First-principles data

Within HSE06 ΔSCF on r2SCAN+rVV10 geometries, a surface Ga atom (bonded to 3 N, and to O of the adsorbate; 0.1 Å above the adsorbate-free surface's top heavy atom) beside reacted iPrOH (split into C3H7O (on Ga) and H (on N)) on GaN(10-10) (clean surface) (coverage 1.01 per nm²) (remark: its lab check passed, but had no case like this; its calibration, in a metal, may not carry over; other products may be lower) is found to have a BE(Ga 2p3/2) relative to E_vac of the surface prior to adsorption (single-line experimental calibration) of 1121.71 eV. Within HSE06 ΔSCF on r2SCAN+rVV10 geometries, a surface Ga atom (bonded to 5 O; 1.7 Å below the adsorbate-free surface's top heavy atom) beside reacted AlCl3 (split into AlCl2 (on Ga and O) and Cl (on Ga)) on bare β-Ga2O3(010) (coverage 0.73 per nm²) (remark: its lab check passed, but had no case like this; the surface is metastable, as it has a lower form; its calibration, in a metal, may not carry over; other products may be lower) is found to have a BE(Ga 2p3/2) relative to E_vac of the surface prior to adsorption (single-line experimental calibration) of 1123.81 eV.